C11b TaNi₂ (001) on top of tetragonal ThOTe (001); r2SCAN+rVV10 with HSE06 band edges (remark: this method failed a lab check: a barrier's change between two metals on one substrate); electron barrier: -0.09 eV; hole barrier: 0.63 eV